Calculated properties

## Zn2P2S7 (space group C2), at 600 K
r²SCAN results
median free path ℓ of the phonons that carry heat: 44 nm
median group velocity vg of the heat carriers: 2.8 km s⁻¹
median lifetime of heat-carrying phonons: 14 ps

## Be2SnSiAs4 (space group I-4), at 300 K
r²SCAN results
median free path ℓ of the phonons that carry heat: 330 nm
median group velocity vg of the heat carriers: 2.7 km s⁻¹
median lifetime of heat-carrying phonons: 110 ps

## MgMnSe2 (space group P-4m2, No. 115), 300 K
r2SCAN+rVV10 results
median free path ℓ of the phonons that carry heat: 160 nm
median group velocity vg of the heat carriers: 2.3 km s⁻¹
median lifetime of heat-carrying phonons: 69 ps

## Lu4Hf3O12 (space group P-1, No. 2), 600 K
r²SCAN results
median free path ℓ of the phonons that carry heat: 28 nm
median group velocity vg of the heat carriers: 2.7 km s⁻¹
median lifetime of heat-carrying phonons: 8.1 ps

## Ga2GeO5 (space group Cmcm, No. 63), 300 K
r²SCAN results
median free path ℓ of the phonons that carry heat: 20 nm
median group velocity vg of the heat carriers: 3.3 km s⁻¹
median lifetime of heat-carrying phonons: 3.7 ps

## BaCa5Te6 (space group C2/m, No. 12), 300 K
r2SCAN+rVV10 results
median free path ℓ of the phonons that carry heat: 51 nm
median group velocity vg of the heat carriers: 1.9 km s⁻¹
median lifetime of heat-carrying phonons: 23 ps

## chalcopyrite ZnSnSb2, 300 K
r2SCAN+rVV10 results
median free path ℓ of the phonons that carry heat: 160 nm
median group velocity vg of the heat carriers: 2.0 km s⁻¹
median lifetime of heat-carrying phonons: 80 ps

## MgMo2O5 (space group Cmcm, No. 63), 300 K
r2SCAN+U results
median free path ℓ of the phonons that carry heat: 36 nm
median group velocity vg of the heat carriers: 3.4 km s⁻¹
median lifetime of heat-carrying phonons: 8.3 ps